Calculated properties

When CsMgMn$_{2}$Cl$_{8}$ [No. 147] is calculated with hybrid DFT (HSE06), the maximum absolute local magnetic moment on Mn (atomic-sphere integration) is 4.07 μB. We ran DFT (r2SCAN) on Sr3Pd2Zn9 [Immm] and found that its formation energy from the elements is -0.34 eV atom⁻¹. When (C$_{6}$H$_{6}$O$_{2}$)(C$_{10}$H$_{2}$N$_{4}$) [No. 2] is calculated with r2SCAN+rVV10, the calculated minimum vertical gap between the valence and conduction bands is 1.01 eV. We ran DFT (r2SCAN) on Rb3PbZn2F9 [P-3m1] and found that its electron eff. mass (ab plane) is 0.51 m_e and its c-axis electron effective mass is 0.59 m_e.